Computed values

Crystal; Symmetry; Case; Method; Result; observed
Hf₂ScN₃; P3̄m1, No. 164; -; DFT-r2SCAN; "lowest of the three principal plasma energies 6.29 eV; intermediate principal plasma energy normalized to the largest 1; total solar absorptance of a smooth, flat surface 18 %; T_vis (daylight, 10 nm thick film) 79 %; plasmonic figure of merit −ε′/ε″ at 633 nm 6.70; optical reflectivity at a wavelength of 633 nm 92 %"; -
Hf3OsCu2; P-3m1; (11-20) surface; DFT-r2SCAN; workfunction 4.12 eV; -
ScMn2Pd9; P4/mmm; (110) surface; DFT-r2SCAN; surface energy per unit area 1.76 J m-2; -
HfAmBa₂O₆; P4/mmm, No. 123; -; HSE06 with independent particles; "electronic contribution to the relative permittivity from HSE06 bands at the independent-particle level 4.11; HSE06 absorption coefficient at 193 nm 30.96 per μm"; -
LiTa2Se4; Pnnm; -; r2SCAN+rVV10; bulk modulus B_0 58 GPa; -
Co₂Fe₁₃; C2/m, No. 12; -; DFT-r2SCAN; formation energy from the elements -0.07 eV atom⁻¹; -
chalcopyrite silver indium telluride; -; -; r2SCAN+rVV10; theoretical E_gap 0.56 eV; band gap 0.96 eV (chalcopyrite)
WSn₃O₆; P1, No. 1; -; DFT-r2SCAN; total magnetic moment per atom 0.00 Bohr magnetons per atom; -
HgCuAgGeSe₄; I4̄, No. 82; temperature: 300; r2SCAN+rVV10; "four-phonon contribution to the total scattering rate of heat-carrying phonons at room temperature (BTE, r2SCAN) 37.0 %; Λ at κ_cum/κ_L = 0.5 (r2SCAN phonon BTE, 300 K) 3.4 nm"; -
WBa₂O₅; Pnma, No. 62; -; AMSET without the carriers' screening of phonons (r2SCAN's bands fitted to HSE06's, with spin-orbit coupling); "μ_e (AMSET, 900 K) 1 cm²/(V s); peak n-type thermoelectric power factor S²σ at 900 K from AMSET 1.8 μW/(cm K²); thermoelectric power from AMSET for 10¹⁹ electrons/cm³ at 900 K -529 uV/K; peak n-type ZT at 900 K with an assumed lattice thermal conductivity 0.15; electron drift mobility along the second-best axis at T = 900 K from AMSET 0.0 cm²/(V s); 1/τ_POP (electrons, pure crystal, 900 K) 1554.8 per ps"; -
(010)-oriented PdIrB surface; Fdd2, No. 43; -; DFT-r2SCAN; surface energy per unit area 2.00 J m-2; -
(114)-oriented Al₂Fe₅Si surface; I4/mmm, No. 139; -; DFT-r2SCAN; workfunction 4.64 eV; -